Calculated properties

With r²SCAN, we obtain for langasite-type Ba3Ga3TaSi2O14 a net magnetic moment μ of 0.00 Bohr magnetons per atom. Calculations on MgZn2P2 (P-3m1) with r²SCAN yield a net magnetic moment μ of 0.00 Bohr magnetons per atom.